Dy-211 (BaDy₂CuO₅) | PBE+D3 (remark: in its own antiferromagnetic order; 4f moments left out) | net moment: 0.00 μB/atom